Calculated properties

With RPBE, we obtain for adsorbed O atom on the bare (100) surface of copper (adsorbate surface density 0.99 × 10¹⁸ m⁻²) a d_min(O_ads-Cu_surf) of 2.02 Å.